Computed values

Formula & Symmetry & Theory & DOS(E$_{F}$) (with SOC) [per eV per atom] & Cohesive energy per atom with spin-orbit coupling (SOC) [eV/atom] \\
\hline
TaNi2Al5 & I4/mmm & r2SCAN & 0.28 & 4.82 \\